Sr6Bi2AsN [P21/c]
functional: r2SCAN+rVV10
gap slope with pressure: 71.5 meV/GPa
calculated gap slope with log volume: -2.79 eV
calculated least direct gap slope with log volume: -2.79 eV
hydrostatic bulk modulus: 39.0 GPa

orthorhombic Li5(PO4)F2 [Amm2]
functional: DFT (r2SCAN)
nearest neighbours (P–O): 1.55 Å
nearest neighbours (Li–F): 1.85 Å

C13H10N2O3 [P-1]
functional: r2SCAN+rVV10
electrons per atom (filled shells, C 2p): 2.7
band centre from the valence band top (filled shells, C 2p): -4.70 eV
electrons per atom (filled shells, H 1s): 0.7
band centre from the valence band top (filled shells, H 1s): -5.84 eV
electrons per atom (filled shells, O 2p): 4.5
band centre from the valence band top (filled shells, O 2p): -3.50 eV

orthorhombic RaYCuSe3 [Cmcm]
functional: DFT (r2SCAN)
r2SCAN gap without the coupling: 1.28 eV

monoclinic MnFeSe4 [C2/m]
functional: r2SCAN+rVV10
volume: 20.2 Å³/atom

orthorhombic Ba3CoRu2O9 [Cmcm]
functional: r2SCAN+U
field gradient Vzz (Co): 8.32 ×10²¹ V/m²
field gradient's asymmetry (Co): 0.92
quadrupole coupling size (Co): 84.5 MHz
highest NQR line (Co): 16.5 MHz
field gradient Vzz (Ru): -0.91 ×10²¹ V/m²
field gradient's asymmetry (Ru): 0.31

Sc3Zr [Imm2]
functional: DFT (r2SCAN)
unscreened plasma energy of free electrons: 2.50 eV
least unscreened plasma energy over polarisations: 2.11 eV
lowest plasmon: 7.87 eV
sunlight absorbed by an opaque piece: 44 %
daylight through a 10 nm film: 21 %
width of hyperbolic range: 0.00 eV

orthorhombic Y3Zn2In9 [Immm]
functional: DFT (r2SCAN)
volume: 23.9 Å³/atom

orthorhombic Ba2SnS4 [Pna21]
functional: r2SCAN+rVV10
nearest neighbours (Sn–S): 2.36 Å
nearest neighbours (Ba–S): 3.08 Å

CuMnIrS4 [Imma]
functional: DFT (r2SCAN)
electrons per atom (filled shells, S 3p): 4.6
band centre from the Fermi level (filled shells, S 3p): -4.18 eV

tetragonal FeCoNi6 [P4/mmm]
functional: DFT (r2SCAN)
energy of formation: -0.05 eV/atom

triclinic RbLiHg2F8 [P-1]
functional: DFT (r2SCAN)
electron density of states mass: 17 m_e
effective density of conduction states at 300 K: 1.7e+21 per cm³
distance to the next conduction band of its spin: 2.98 eV
hole mass: 14 m_e
hole density of states mass: 11 m_e
effective density of valence states at 300 K: 9.6e+20 per cm³

tetragonal MoNi12Al3 [P4/mmm]
functional: DFT (r2SCAN)
states at the Fermi level per eV per atom of its element (Mo 4d): 0.81
states at the Fermi level per eV per atom of its element (Ni 3d): 0.45
states at the Fermi level per eV per atom of its element (Al 3p): 0.095

Mg3PoSe2 [Cc]
functional: r2SCAN+rVV10
calculated band gap: 2.24 eV

tetragonal Co2Rh9Ir [P4/mmm]
functional: DFT (r2SCAN)
states at Fermi level with spin-orbit coupling: 0.97 per eV per atom
cohesive energy with spin-orbit coupling: 5.23 eV/atom

monoclinic Sr2CaScSe4 [P2/m]
functional: r2SCAN+rVV10
resistivity times mean free path along worst axis: 35.6 ×10⁻¹⁶ Ω m²
spin polarisation of current: 3 %

tetragonal Co2VSi [P4/mmm]
functional: DFT (r2SCAN)
net moment: 0.00 μB/atom

monoclinic V3Te4Se2 [C2/m]
functional: r2SCAN+rVV10
nearest neighbours (V–Se): 2.46 Å
nearest neighbours (V–Te): 2.58 Å

VNi14Zn [P4/mmm]
functional: DFT (r2SCAN)
states at the Fermi level per eV per atom of its element (V 3d): 0.93
states at the Fermi level per eV per atom of its element (Ni 3d): 1.00
states at the Fermi level per eV per atom of its element (Zn 3d): 0.012

cubic ZnMn2Te4 [Fd-3m]
functional: hybrid DFT (HSE06)
calculated band gap: 0.00 eV

tetragonal RaLa2ZnO5 [I4/mcm]
functional: DFT (r2SCAN)
energy of formation: -3.03 eV/atom

tetragonal TiVRh6 [P4/mmm]
functional: DFT (r2SCAN)
plasma frequency: 5.66 eV
rms Fermi velocity: 5.41 ×10⁵ m/s
resistivity times mean free path: 8.91 ×10⁻¹⁶ Ω m²
lowest plasma frequency: 5.20 eV
highest plasma frequency: 5.87 eV
resistivity times mean free path along best axis: 8.28 ×10⁻¹⁶ Ω m²

monoclinic AgIn2Te3At [Cm]
functional: r2SCAN+rVV10 shifted to the HSE06 gap
refractive index at long wavelengths: 2.81
electronic permittivity: 7.90
refractive index at 589 nm: 3.29
birefringence at long wavelengths: 0.071
birefringence at 589 nm: 0.364
onset of direct absorption at 1 per μm: 1.36 eV

cubic CsMoF7 [Pa-3]
functional: DFT (r2SCAN)
volume: 16.6 Å³/atom